| compound | symmetry | theory | result | experiment |
|---|---|---|---|---|
| niobium iron antimonide half-Heusler | - | RPBE | E_form -0.30 eV per atom | - |
| B2 TmCd | - | PBE | incompressibility 61 GPa | - |
| cobalt disulfide (CoS2) | Pa-3 | rev-vdW-DF2 | shear modulus of a randomly oriented polycrystal 79.2 GPa; polycrystalline Young's modulus E 194 GPa; ν (polycrystalline) 0.223; stiffness matrix element C11 229 GPa; stiffness matrix element C12 60.5 GPa; stiffness matrix element C13 60.5 GPa | - |
| rhombohedral bismuth triiodide | R-3 | PBE0 | theoretical bandgap 3.88 eV | band gap 1.73 eV |